DFT results

HSE06 hybrid DFT run on Zr₆CN₅ (P-3m1) finished: lowest ω_opt(Γ) (< 0 if imaginary) = 96.49 cm^-1
DFT (PBEsol) run on TiMo₅Pt₂ (P-4m2) finished: lowest ω_opt(Γ) (< 0 if imaginary) = 92.40 cm^-1
MACE-MPA-0 (machine-learned potential) run on MnGaGe (P4/nmm), -2.4% uniaxial strain along [100] finished: lowest ω_opt(Γ) (< 0 if imaginary) = 93.65 cm^-1
HSEsol run on AgSeO₃ (P2₁/m) finished: lowest ω_opt(Γ) (< 0 if imaginary) = 26.12 cm^-1